At the r2SCAN+rVV10 level, the reaction Si-H* + CoCp(CO)2 → Si-Co(CO)2* + CpH (ligand exchange on a hydrogen-ended surface) on H-passivated Si(100)-(2×1), each dimer atom bonded to one H (1.18 nm² cell) (remark: not checked against measurements) shows an adsorption energy before reaction (negative if bound) of -0.42 eV, a reaction energy (from the separated reactants to the separated products) of 0.35 eV, a reaction energy (from the separated reactants to the adsorbed products, before desorption) of -0.71 eV and a desorption energy of the gaseous product of 1.07 eV.
At the HSE06-D3(BJ)//r2SCAN+rVV10 with a ωB97M-V cluster correction level, the reaction O-H* + BH3 → O-BH2* + H2 (first ligand exchange) on OH-terminated α-cristobalite SiO2(101) with 4.9 OH nm⁻² as single silanols (1.63 nm² cell) (remark: not checked against measurements) shows an adsorption energy before reaction (negative if bound) of -0.86 eV, a reaction energy (from the separated reactants to the separated products) of -1.32 eV, a reaction energy (from the separated reactants to the adsorbed products, before desorption) of -1.40 eV and a desorption energy of the gaseous product of 0.09 eV.